{"formula": "an O vacancy with added 2 F near the interface of amorphous SiO2 on amorphous InGaZnO4", "case": "1.3 Å into the amorphous InGaZnO4 from interface 1", "xc": "hybrid DFT (HSE06)", "remark": "one site in one model; a lower structure may be missing; not checked against measurements", "binding energy (positive if bound) relative to 2 separate atoms of interstitial F 5.1 Å into the amorphous InGaZnO4 (Fermi level at the VBM of amorphous InGaZnO4) [eV]": -3.73, "binding energy (positive if bound) relative to 2 separate atoms of interstitial F 5.1 Å into the amorphous InGaZnO4 (Fermi level at mid-gap of amorphous InGaZnO4) [eV]": 1.52, "binding energy (positive if bound) relative to 2 separate atoms of interstitial F 5.1 Å into the amorphous InGaZnO4 (Fermi level at the CBM of amorphous InGaZnO4) [eV]": 2.33}